HLE17 gives a neutral vacant tin site (VSn) (next to 3 Se) in Sn3Ge5Se5Te3 (#6) (32-atom cell) a calculated max. energy gap near EF of 1.097 eV and a calculated highest occupied to lowest unoccupied eigenvalue gap of 0.000 eV.

Experiment gives undoped NiF2 (P42/mnm) a band gap of 9.0 eV. r²SCAN predicts that oxygen at the fluorine position (OF) in rutile nickel(II) fluoride (#136) (1 in 16) has a calculated max. energy gap near EF of 1.870 eV.

DD-r2SCANH predicts that a neutral vacant tin site (VSn) in Mg2HfSnO6 (magnesium hafnium tin oxide) (#146) (40-atom cell) has a calculated max. energy gap near EF of 2.431 eV, a calculated highest occupied to lowest unoccupied eigenvalue gap of 0.000 eV, a total spin magnetic moment of the cell of 4 μ_B and a maximum local spin moment of 0.807 μ_B.

B3PW91 gives neutral antisite sulfur on the selenium sublattice (SSe) (next to 3 Pb and 3 Sn) in Pb3Sn2S3Se2 (#8) (30-atom cell) (remark: doubtful: the cells may differ in a second way, such as a distortion that only some of them made, so their differences needn't come from the stated change) a calculated max. energy gap near EF of 0.868 eV and a calculated highest occupied to lowest unoccupied eigenvalue gap of 0.868 eV.

r²SCAN gives yttrium at the barium position (YBa) (site 2 of 3) in 6H-Ba4Ta2O9 (#176) (1 in 8) a calculated max. energy gap near EF of 4.194 eV and a calculated highest occupied to lowest unoccupied eigenvalue gap of 0.000 eV.

In the lab, GeBi4Te7 (P-3m1) shows a band gap of 0.22 eV (0 K). optB88-vdW gives GeBi4Te7 (#164) a calculated max. energy gap near EF of 0.324 eV and a calculated highest occupied to lowest unoccupied eigenvalue gap of 0.324 eV.

MS1 gives MnZn2WO6 (R3) (remark: not the ground state) a calculated max. energy gap near EF of 1.458 eV and a calculated highest occupied to lowest unoccupied eigenvalue gap of 1.458 eV.

DD-RSH-CAM predicts that a neutral Al vacancy (site 1 of 3) in In2GaAl3As6 (P3m1) (36-atom cell) has a calculated max. energy gap near EF of 0.347 eV, a calculated highest occupied to lowest unoccupied eigenvalue gap of 0.000 eV and a maximum local spin moment of 0.076 μ_B.